Computed values

HSE06 + spin-orbit coupling gives Si/Si0.96875Sn0.03125 on Si(110) a conduction band offset of Si₀.₉₆₈₇₅Sn₀.₀₃₁₂₅ with respect to Si of -0.0280 eV, a valence band offset of Si with respect to Si₀.₉₆₈₇₅Sn₀.₀₃₁₂₅ of -0.147 eV, a computed bandgap of Si of 1.12 eV and a computed bandgap of Si₀.₉₆₈₇₅Sn₀.₀₃₁₂₅ of 0.948 eV.
a dielectric-dependent hybrid + spin-orbit coupling predicts that a LaSc₀.₅Y₀.₅O₃/Ba₀.₅Sr₀.₅Hf₀.₂₅Ti₀.₇₅O₃ heterostructure, coherently strained to (001)-oriented YLuO₃ (remark: this method failed a lab check: barrier for electrons) has a conduction band offset of Ba₀.₅Sr₀.₅Hf₀.₂₅Ti₀.₇₅O₃ with respect to LaSc₀.₅Y₀.₅O₃ of -2.97 eV.
HSE06 + spin-orbit coupling gives an InGaAs (In fraction 0.6875)/In₀.₃₇₅Al₀.₆₂₅As₀.₈₁₂₅P₀.₁₈₇₅ heterostructure, coherently strained to (001)-oriented In₀.₅Al₀.₅As a conduction band offset of In₀.₃₇₅Al₀.₆₂₅As₀.₈₁₂₅P₀.₁₈₇₅ with respect to In₀.₆₈₇₅Ga₀.₃₁₂₅As of 0.875 eV, a valence band offset of In₀.₆₈₇₅Ga₀.₃₁₂₅As with respect to In₀.₃₇₅Al₀.₆₂₅As₀.₈₁₂₅P₀.₁₈₇₅ of 0.388 eV, a computed bandgap of In₀.₆₈₇₅Ga₀.₃₁₂₅As of 0.479 eV and a computed bandgap of In₀.₃₇₅Al₀.₆₂₅As₀.₈₁₂₅P₀.₁₈₇₅ of 1.74 eV.
HSE06 + spin-orbit coupling gives an InAlP (In fraction 0.25)/Al₀.₂₅Ga₀.₇₅As₀.₉₃₇₅P₀.₀₆₂₅ heterostructure, coherently strained to (001)-oriented In₀.₂₅Al₀.₇₅P a conduction band offset of Al₀.₂₅Ga₀.₇₅As₀.₉₃₇₅P₀.₀₆₂₅ with respect to In₀.₂₅Al₀.₇₅P of 0.366 eV, a valence band offset of In₀.₂₅Al₀.₇₅P with respect to Al₀.₂₅Ga₀.₇₅As₀.₉₃₇₅P₀.₀₆₂₅ of -0.809 eV, a computed bandgap of In₀.₂₅Al₀.₇₅P of 2.20 eV and a computed bandgap of Al₀.₂₅Ga₀.₇₅As₀.₉₃₇₅P₀.₀₆₂₅ of 1.75 eV.
a dielectric-dependent hybrid + spin-orbit coupling predicts that Na0.5Ag0.5TaO3/La0.5Bi0.5Ga0.75Sc0.25O3 on AgNbO3(001) (remark: this method failed a lab check: barrier for electrons) has a conduction band offset of La₀.₅Bi₀.₅Ga₀.₇₅Sc₀.₂₅O₃ with respect to Na₀.₅Ag₀.₅TaO₃ of 0.427 eV.
HSE06 + spin-orbit coupling gives an In₀.₁₂₅Al₀.₇₅Ga₀.₁₂₅As/In₀.₂₅Al₀.₇₅As₀.₇₅P₀.₂₅ heterostructure, coherently strained to (001)-oriented GaAs a conduction band offset of In₀.₂₅Al₀.₇₅As₀.₇₅P₀.₂₅ with respect to In₀.₁₂₅Al₀.₇₅Ga₀.₁₂₅As of -0.0419 eV, a valence band offset of In₀.₁₂₅Al₀.₇₅Ga₀.₁₂₅As with respect to In₀.₂₅Al₀.₇₅As₀.₇₅P₀.₂₅ of 0.0822 eV, a computed bandgap of In₀.₁₂₅Al₀.₇₅Ga₀.₁₂₅As of 1.87 eV and a computed bandgap of In₀.₂₅Al₀.₇₅As₀.₇₅P₀.₂₅ of 1.91 eV.
HSE06 + spin-orbit coupling predicts that an In₀.₅₆₂₅Ga₀.₄₃₇₅As₀.₂₅P₀.₇₅/AlGaAs (Al fraction 0.1875) heterostructure, coherently strained to (001)-oriented GaAs has a conduction band offset of Al₀.₁₈₇₅Ga₀.₈₁₂₅As with respect to In₀.₅₆₂₅Ga₀.₄₃₇₅As₀.₂₅P₀.₇₅ of 0.158 eV, a valence band offset of In₀.₅₆₂₅Ga₀.₄₃₇₅As₀.₂₅P₀.₇₅ with respect to Al₀.₁₈₇₅Ga₀.₈₁₂₅As of -0.149 eV, a computed bandgap of In₀.₅₆₂₅Ga₀.₄₃₇₅As₀.₂₅P₀.₇₅ of 1.52 eV and a computed bandgap of Al₀.₁₈₇₅Ga₀.₈₁₂₅As of 1.53 eV.
HSE06 + spin-orbit coupling gives In0.9375Ga0.0625As/In0.9375Al0.0625As0.3125P0.6875 on In0.4375Ga0.5625As(001) a conduction band offset of In₀.₉₃₇₅Al₀.₀₆₂₅As₀.₃₁₂₅P₀.₆₈₇₅ with respect to In₀.₉₃₇₅Ga₀.₀₆₂₅As of 0.408 eV, a valence band offset of In₀.₉₃₇₅Ga₀.₀₆₂₅As with respect to In₀.₉₃₇₅Al₀.₀₆₂₅As₀.₃₁₂₅P₀.₆₈₇₅ of 0.402 eV, a computed bandgap of In₀.₉₃₇₅Ga₀.₀₆₂₅As of 0.349 eV and a computed bandgap of In₀.₉₃₇₅Al₀.₀₆₂₅As₀.₃₁₂₅P₀.₆₈₇₅ of 1.16 eV.
HSE06 + spin-orbit coupling gives AlAs0.5625P0.4375/GaAs on GaAs(001) a conduction band offset of GaAs with respect to AlAs₀.₅₆₂₅P₀.₄₃₇₅ of 0.120 eV, a valence band offset of AlAs₀.₅₆₂₅P₀.₄₃₇₅ with respect to GaAs of -0.730 eV, a computed bandgap of AlAs₀.₅₆₂₅P₀.₄₃₇₅ of 1.91 eV and a computed bandgap of GaAs of 1.30 eV.
HSE06 + spin-orbit coupling gives a GaAs/InAlP (In fraction 0.1875) heterostructure, coherently strained to (001)-oriented GaAs₀.₈P₀.₂ a conduction band offset of In₀.₁₈₇₅Al₀.₈₁₂₅P with respect to GaAs of -0.189 eV, a valence band offset of GaAs with respect to In₀.₁₈₇₅Al₀.₈₁₂₅P of 0.958 eV, a computed bandgap of GaAs of 1.35 eV and a computed bandgap of In₀.₁₈₇₅Al₀.₈₁₂₅P of 2.12 eV.
HSE06 + spin-orbit coupling predicts that an In₀.₄₃₇₅Al₀.₅₆₂₅As₀.₄₃₇₅P₀.₅₆₂₅/InAlP (In fraction 0.75) heterostructure, coherently strained to (001)-oriented GaAs has a conduction band offset of In₀.₇₅Al₀.₂₅P with respect to In₀.₄₃₇₅Al₀.₅₆₂₅As₀.₄₃₇₅P₀.₅₆₂₅ of -0.0327 eV, a valence band offset of In₀.₄₃₇₅Al₀.₅₆₂₅As₀.₄₃₇₅P₀.₅₆₂₅ with respect to In₀.₇₅Al₀.₂₅P of 0.0310 eV, a computed bandgap of In₀.₄₃₇₅Al₀.₅₆₂₅As₀.₄₃₇₅P₀.₅₆₂₅ of 2.00 eV and a computed bandgap of In₀.₇₅Al₀.₂₅P of 2.00 eV.
a dielectric-dependent hybrid + spin-orbit coupling predicts that a BaSn₀.₅Ge₀.₅O₃/Sr₀.₅Ca₀.₅Hf₀.₂₅Sn₀.₇₅O₃ heterostructure, coherently strained to (001)-oriented BaSn₀.₅Ge₀.₅O₃ (remark: this method failed a lab check: barrier for electrons) has a conduction band offset of Sr₀.₅Ca₀.₅Hf₀.₂₅Sn₀.₇₅O₃ with respect to BaSn₀.₅Ge₀.₅O₃ of 2.95 eV.
HSE06 + spin-orbit coupling predicts that AlAs0.6875Sb0.3125/AlAs on AlAs0.6875Sb0.3125(001) has a conduction band offset of AlAs with respect to AlAs₀.₆₈₇₅Sb₀.₃₁₂₅ of -0.192 eV, a valence band offset of AlAs₀.₆₈₇₅Sb₀.₃₁₂₅ with respect to AlAs of 0.334 eV, a computed bandgap of AlAs₀.₆₈₇₅Sb₀.₃₁₂₅ of 1.60 eV and a computed bandgap of AlAs of 1.74 eV.
HSE06 + spin-orbit coupling gives an AlAsP (P fraction 0.625)/In₀.₄₃₇₅Al₀.₅₆₂₅As₀.₄₃₇₅P₀.₅₆₂₅ heterostructure, coherently strained to (001)-oriented GaAs a conduction band offset of In₀.₄₃₇₅Al₀.₅₆₂₅As₀.₄₃₇₅P₀.₅₆₂₅ with respect to AlAs₀.₃₇₅P₀.₆₂₅ of 0.360 eV, a valence band offset of AlAs₀.₃₇₅P₀.₆₂₅ with respect to In₀.₄₃₇₅Al₀.₅₆₂₅As₀.₄₃₇₅P₀.₅₆₂₅ of -0.252 eV, a computed bandgap of AlAs₀.₃₇₅P₀.₆₂₅ of 1.90 eV and a computed bandgap of In₀.₄₃₇₅Al₀.₅₆₂₅As₀.₄₃₇₅P₀.₅₆₂₅ of 2.00 eV.
HSE06 + spin-orbit coupling predicts that a Zn₀.₂₅Mg₀.₇₅S₀.₆₈₇₅Te₀.₃₁₂₅/ZnMgSe (Zn fraction 0.25) heterostructure, coherently strained to (001)-oriented Zn₀.₂₅Mg₀.₇₅S₀.₆₈₇₅Te₀.₃₁₂₅ has a conduction band offset of Zn₀.₂₅Mg₀.₇₅Se with respect to Zn₀.₂₅Mg₀.₇₅S₀.₆₈₇₅Te₀.₃₁₂₅ of -0.118 eV, a valence band offset of Zn₀.₂₅Mg₀.₇₅S₀.₆₈₇₅Te₀.₃₁₂₅ with respect to Zn₀.₂₅Mg₀.₇₅Se of 0.591 eV, a computed bandgap of Zn₀.₂₅Mg₀.₇₅S₀.₆₈₇₅Te₀.₃₁₂₅ of 2.66 eV and a computed bandgap of Zn₀.₂₅Mg₀.₇₅Se of 3.14 eV.
HSE06 + spin-orbit coupling predicts that a GaSb/In₀.₆₈₇₅Al₀.₁₂₅Ga₀.₁₈₇₅As₀.₆₈₇₅Sb₀.₃₁₂₅ heterostructure, coherently strained to (001)-oriented GaSb has a conduction band offset of In₀.₆₈₇₅Al₀.₁₂₅Ga₀.₁₈₇₅As₀.₆₈₇₅Sb₀.₃₁₂₅ with respect to GaSb of -0.590 eV, a valence band offset of GaSb with respect to In₀.₆₈₇₅Al₀.₁₂₅Ga₀.₁₈₇₅As₀.₆₈₇₅Sb₀.₃₁₂₅ of 0.357 eV, a computed bandgap of GaSb of 0.589 eV and a computed bandgap of In₀.₆₈₇₅Al₀.₁₂₅Ga₀.₁₈₇₅As₀.₆₈₇₅Sb₀.₃₁₂₅ of 0.356 eV.
HSE06 + spin-orbit coupling predicts that an In₀.₃₁₂₅Al₀.₂₅Ga₀.₄₃₇₅As/ZnTe heterostructure, coherently strained to (110)-oriented InAs₀.₂₅P₀.₇₅ (remark: this method failed a lab check: barrier for electrons) has a conduction band offset of ZnTe with respect to In₀.₃₁₂₅Al₀.₂₅Ga₀.₄₃₇₅As of 1.29 eV.
HSE06 + spin-orbit coupling predicts that a GaAsSb (Sb fraction 0.875)/GaAsSb (Sb fraction 0.6875) heterostructure, coherently strained to (001)-oriented GaAs₀.₁₂₅Sb₀.₈₇₅ has a conduction band offset of GaAs₀.₃₁₂₅Sb₀.₆₈₇₅ with respect to GaAs₀.₁₂₅Sb₀.₈₇₅ of -0.162 eV, a valence band offset of GaAs₀.₁₂₅Sb₀.₈₇₅ with respect to GaAs₀.₃₁₂₅Sb₀.₆₈₇₅ of 0.0207 eV, a computed bandgap of GaAs₀.₁₂₅Sb₀.₈₇₅ of 0.570 eV and a computed bandgap of GaAs₀.₃₁₂₅Sb₀.₆₈₇₅ of 0.429 eV.
HSE06 + spin-orbit coupling predicts that an InGaSb (In fraction 0.125)/AlSb heterostructure, coherently strained to (001)-oriented InAs has a conduction band offset of AlSb with respect to In₀.₁₂₅Ga₀.₈₇₅Sb of 0.462 eV, a valence band offset of In₀.₁₂₅Ga₀.₈₇₅Sb with respect to AlSb of 0.489 eV, a computed bandgap of In₀.₁₂₅Ga₀.₈₇₅Sb of 0.468 eV and a computed bandgap of AlSb of 1.42 eV.
HSE06 + spin-orbit coupling gives an AlGaAs (Al fraction 0.5)/GaAsP (P fraction 0.25) heterostructure, coherently strained to (001)-oriented GaAs a conduction band offset of GaAs₀.₇₅P₀.₂₅ with respect to Al₀.₅Ga₀.₅As of -0.227 eV, a valence band offset of Al₀.₅Ga₀.₅As with respect to GaAs₀.₇₅P₀.₂₅ of -0.222 eV, a computed bandgap of Al₀.₅Ga₀.₅As of 1.96 eV and a computed bandgap of GaAs₀.₇₅P₀.₂₅ of 1.51 eV.
HSE06 + spin-orbit coupling gives a ZnCdSe (Zn fraction 0.1875)/Cd₀.₈₁₂₅Mg₀.₁₈₇₅S₀.₅Se₀.₅ heterostructure, coherently strained to (001)-oriented InP a conduction band offset of Cd₀.₈₁₂₅Mg₀.₁₈₇₅S₀.₅Se₀.₅ with respect to Zn₀.₁₈₇₅Cd₀.₈₁₂₅Se of 0.173 eV, a valence band offset of Zn₀.₁₈₇₅Cd₀.₈₁₂₅Se with respect to Cd₀.₈₁₂₅Mg₀.₁₈₇₅S₀.₅Se₀.₅ of 0.390 eV, a computed bandgap of Zn₀.₁₈₇₅Cd₀.₈₁₂₅Se of 1.46 eV and a computed bandgap of Cd₀.₈₁₂₅Mg₀.₁₈₇₅S₀.₅Se₀.₅ of 2.02 eV.
HSE06 + spin-orbit coupling gives Hg0.1875Mg0.8125Te/Hg0.375Cd0.625Te on Hg0.375Cd0.625Te(001) a conduction band offset of Hg₀.₃₇₅Cd₀.₆₂₅Te with respect to Hg₀.₁₈₇₅Mg₀.₈₁₂₅Te of -0.819 eV, a valence band offset of Hg₀.₁₈₇₅Mg₀.₈₁₂₅Te with respect to Hg₀.₃₇₅Cd₀.₆₂₅Te of -0.584 eV, a computed bandgap of Hg₀.₁₈₇₅Mg₀.₈₁₂₅Te of 2.01 eV and a computed bandgap of Hg₀.₃₇₅Cd₀.₆₂₅Te of 0.604 eV.
HSE06 + spin-orbit coupling predicts that In0.9375Ga0.0625As/InP on AlAs0.3125Sb0.6875(001) has a conduction band offset of InP with respect to In₀.₉₃₇₅Ga₀.₀₆₂₅As of 0.469 eV, a valence band offset of In₀.₉₃₇₅Ga₀.₀₆₂₅As with respect to InP of 0.358 eV, a computed bandgap of In₀.₉₃₇₅Ga₀.₀₆₂₅As of 0.327 eV and a computed bandgap of InP of 1.15 eV.
a dielectric-dependent hybrid + spin-orbit coupling gives PbTiO3/BaTiO3 on PbTiO3(001) (remark: this method failed a lab check: barrier for electrons) a conduction band offset of BaTiO₃ with respect to PbTiO₃ of -0.110 eV.
HSE06 + spin-orbit coupling predicts that an AlAsP (P fraction 0.25)/ZnCdS (Zn fraction 0.1875) heterostructure, coherently strained to (110)-oriented GaAs (remark: this method failed a lab check: barrier for electrons) has a conduction band offset of Zn₀.₁₈₇₅Cd₀.₈₁₂₅S with respect to AlAs₀.₇₅P₀.₂₅ of -0.661 eV.
HSE06 + spin-orbit coupling predicts that a GaAsP (P fraction 0.5)/AlAsP (P fraction 0.625) heterostructure, coherently strained to (001)-oriented GaAs₀.₅P₀.₅ has a conduction band offset of AlAs₀.₃₇₅P₀.₆₂₅ with respect to GaAs₀.₅P₀.₅ of -0.573 eV, a valence band offset of GaAs₀.₅P₀.₅ with respect to AlAs₀.₃₇₅P₀.₆₂₅ of 0.640 eV, a computed bandgap of GaAs₀.₅P₀.₅ of 2.00 eV and a computed bandgap of AlAs₀.₃₇₅P₀.₆₂₅ of 2.07 eV.
a dielectric-dependent hybrid + spin-orbit coupling gives a β-Ga₂O₃/β-(Al₀.₇₅Ga₀.₂₅)₂O₃ heterostructure, coherently strained to (001)-oriented β-Al₀.₅Ga₁.₅O₃ a conduction band offset of β-(Al0.75Ga0.25)2O3 with respect to β-Ga2O3 of 1.32 eV, a computed bandgap of β-Ga₂O₃ of 5.15 eV and a computed bandgap of β-(Al0.75Ga0.25)2O3 of 6.75 eV.
HSE06 + spin-orbit coupling gives an In₀.₆₈₇₅Al₀.₀₆₂₅Ga₀.₂₅As/In₀.₆₂₅Al₀.₁₂₅Ga₀.₂₅As heterostructure, coherently strained to (001)-oriented InP a conduction band offset of In₀.₆₂₅Al₀.₁₂₅Ga₀.₂₅As with respect to In₀.₆₈₇₅Al₀.₀₆₂₅Ga₀.₂₅As of 0.0794 eV, a valence band offset of In₀.₆₈₇₅Al₀.₀₆₂₅Ga₀.₂₅As with respect to In₀.₆₂₅Al₀.₁₂₅Ga₀.₂₅As of 0.0512 eV, a computed bandgap of In₀.₆₈₇₅Al₀.₀₆₂₅Ga₀.₂₅As of 0.578 eV and a computed bandgap of In₀.₆₂₅Al₀.₁₂₅Ga₀.₂₅As of 0.709 eV.
HSE06 + spin-orbit coupling predicts that an In₀.₁₂₅Al₀.₃₇₅Ga₀.₅N/AlGaN (Al fraction 0.125) heterostructure, coherently strained to (0001)-oriented ZnO has a conduction band offset of Al₀.₁₂₅Ga₀.₈₇₅N with respect to In₀.₁₂₅Al₀.₃₇₅Ga₀.₅N of 0.0267 eV and a computed bandgap of Al₀.₁₂₅Ga₀.₈₇₅N of 3.25 eV.
HSE06 + spin-orbit coupling predicts that an In₀.₂₅Ga₀.₇₅As₀.₄₃₇₅P₀.₅₆₂₅/In₀.₃₇₅Al₀.₅Ga₀.₁₂₅As heterostructure, coherently strained to (001)-oriented In₀.₂₅Al₀.₇₅As has a conduction band offset of In₀.₃₇₅Al₀.₅Ga₀.₁₂₅As with respect to In₀.₂₅Ga₀.₇₅As₀.₄₃₇₅P₀.₅₆₂₅ of 0.125 eV, a valence band offset of In₀.₂₅Ga₀.₇₅As₀.₄₃₇₅P₀.₅₆₂₅ with respect to In₀.₃₇₅Al₀.₅Ga₀.₁₂₅As of 0.0930 eV, a computed bandgap of In₀.₂₅Ga₀.₇₅As₀.₄₃₇₅P₀.₅₆₂₅ of 1.31 eV and a computed bandgap of In₀.₃₇₅Al₀.₅Ga₀.₁₂₅As of 1.53 eV.
HSE06 + spin-orbit coupling gives a ZnO/MgZnO (Mg fraction 0.25) heterostructure, coherently strained to (10−10)-oriented ZnO a conduction band offset of Mg₀.₂₅Zn₀.₇₅O with respect to ZnO of 0.312 eV, a computed bandgap of ZnO of 2.47 eV and a computed bandgap of Mg₀.₂₅Zn₀.₇₅O of 3.02 eV.
a dielectric-dependent hybrid + spin-orbit coupling predicts that KTa0.5Nb0.5O3/CaZrO3 on SrZrO3(001) (remark: this method failed a lab check: barrier for electrons) has a conduction band offset of CaZrO₃ with respect to KTa₀.₅Nb₀.₅O₃ of 2.28 eV.